3C-SiC (F-43m), interstitial Mn, charge +2, 5 unpaired electrons, no free-carrier scattering, 1e20 defects/cm³ | HSE06 (partly with r²SCAN force constants) + T-matrix and Boltzmann transport (remark: the same calculation in r2SCAN missed its lab check on dopants that give free carriers; the defect's scattering is probably a little low; leaves out scattering by the defect's spin or reorientation; may not be converged in the phonon mesh) | reduction of the lattice thermal conductivity at 300 K: 58 % | added thermal resistivity at 300 K: 2.6 m K/kW
ZnInGaO4 (R3m), Er on In's site, ordered model, neutral, 1e20 defects/cm³, averaged over directions | r²SCAN + T-matrix and Boltzmann transport (remark: this method missed its lab check; the real, disordered material conducts heat much less well; probably a little high, from the phonon mesh) | reduction of the lattice thermal conductivity at 300 K: 10 %